First-principles data

HSE run on rhombohedral Zn5Se4S (R3m), zinc vacancy, Wyckoff position 3a (0, 0, 0.2) finished: transition level above valence band (+2/0) = 0.28 eV, transition level below conduction band (+2/0) = 2.17 eV, transition level above valence band (0/-1) = 0.57 eV, transition level below conduction band (0/-1) = 1.88 eV, transition level above valence band (-1/-2) = 0.89 eV, transition level below conduction band (-1/-2) = 1.56 eV
r2SCAN with HSE06 band edges run on trigonal Ca3Al3NbSi2O14 (P321), magnesium substituting for aluminum finished: transition level above valence band (0/-1) = 1.43 eV, transition level below conduction band (0/-1) = 4.17 eV
HSE run on tetragonal YBi(PO4)2 (I-4m2), zirconium substituting for yttrium finished: transition level above valence band (+1/0) = 4.38 eV, transition level below conduction band (+1/0) = 1.86 eV
r2SCAN with HSE06 band edges run on PdF4 (Fdd2), interstitial H finished: transition level above valence band (+1/0) = 1.46 eV, transition level below conduction band (+1/0) = 1.52 eV
r2SCAN with HSE06 band edges run on monoclinic BeSiAsP (Cc), aluminum substituting for beryllium finished: transition level above valence band (+1/0) = 1.67 eV, transition level below conduction band (+1/0) = 0.04 eV
r2SCAN with HSE06 band edges run on wurtzite aluminum nitride, chromium substituting for aluminum finished: transition level above valence band (+3/+2) = 0.17 eV, transition level below conduction band (+3/+2) = 5.42 eV, transition level above valence band (+2/+1) = 0.64 eV, transition level below conduction band (+2/+1) = 4.96 eV, transition level above valence band (+1/0) = 2.90 eV, transition level below conduction band (+1/0) = 2.70 eV
r2SCAN with HSE06 band edges run on SrNiF6 (R-3m), Na on Sr's site (remark: further charges may be stable) finished: transition level above valence band (0/-1) = 1.24 eV, transition level below conduction band (0/-1) = 2.69 eV
HSE run on monoclinic Zn2WO4 (C2/c), nitrogen substituting for oxygen, crystallographic site 8f, atomic coordinates (0.15, 0.29, 0.68) finished: transition level above valence band (0/-1) = 0.02 eV, transition level below conduction band (0/-1) = 1.85 eV
r²SCAN run on zinc-blende CdTe (F-43m), interstitial H finished: transition level above valence band (+1/-1) = 1.01 eV
HSE run on barium tetragermanate-type BaSi4O9 (P321), interstitial hydrogen finished: transition level above valence band (+1/-1) = 4.22 eV, transition level below conduction band (+1/-1) = 2.23 eV
r2SCAN with HSE06 band edges run on Mg2ZnN2 (I4/mmm), Zn vacancy (remark: further charges may be stable) finished: transition level above valence band (+4/+3) = 0.10 eV, transition level below conduction band (+4/+3) = 1.23 eV, transition level above valence band (+3/+2) = 0.50 eV, transition level below conduction band (+3/+2) = 0.83 eV, transition level above valence band (+2/+1) = 1.18 eV, transition level below conduction band (+2/+1) = 0.15 eV
r2SCAN with HSE06 band edges run on dolomite calcium magnesium carbonate, native oxygen interstitial (remark: further charges may be stable) finished: transition level above valence band (+2/+1) = 0.09 eV, transition level below conduction band (+2/+1) = 7.12 eV, transition level above valence band (+1/0) = 0.94 eV, transition level below conduction band (+1/0) = 6.27 eV, transition level above valence band (0/-2) = 2.97 eV, transition level below conduction band (0/-2) = 4.24 eV
HSE run on YGaS3 (Ama2), S on Ga's site (remark: further charges may be stable) finished: transition level above valence band (-1/-2) = 2.53 eV, transition level below conduction band (-1/-2) = 0.32 eV, transition level above valence band (-2/-3) = 2.81 eV, transition level below conduction band (-2/-3) = 0.03 eV
HSE run on orthorhombic Ba2MgAs2 (Cmc21), aluminum substituting for magnesium finished: transition level above valence band (+1/0) = 1.44 eV, transition level below conduction band (+1/0) = 0.02 eV
HSE run on rutile magnesium fluoride (P42/mnm), interstitial copper finished: transition level above valence band (+2/+1) = 3.41 eV, transition level below conduction band (+2/+1) = 6.06 eV, transition level above valence band (+1/0) = 7.82 eV, transition level below conduction band (+1/0) = 1.65 eV, transition level above valence band (0/-1) = 7.90 eV, transition level below conduction band (0/-1) = 1.57 eV
HSE run on baddeleyite-type hafnia, indium substituting for hafnium next to barium substituting for hafnium (remark: the host may rearrange around Ba_Hf–In_Hf(-1)) finished: transition level above valence band (-1/-3) = 2.08 eV, transition level below conduction band (-1/-3) = 3.60 eV